DFT results

formula & space group & case & method & remark & result \\
\hline
rhombohedral BaLaNO & R3m, no. 160 & (11-20) slab, film thickness 11.3 Å & r2SCAN+rVV10 & - & E_vac − E_VBM 2.19 eV \\
Ba2ZnGa3Al4 & P-4m2 & neutral Al-on-Ga antisite (4-fold site), 30-atom cell, from the pure elements & PET-OMAD-S (machine-learned potential) & - & E_f 0.32 eV \\
monoclinic Pb3SSeTe & C2/m, no. 12 & (100) slab, film thickness 6.5 Å & r²SCAN & doubtful: the gap is so narrow that the bands may be crossed or inverted & calculated band-gap energy 0.12 eV \\
PtCu4Ga & P-3m1 & - & SevenNet-l3i5 (machine-learned potential) & without LO-TO splitting & highest Γ-point phonon frequency 232 cm-1 \\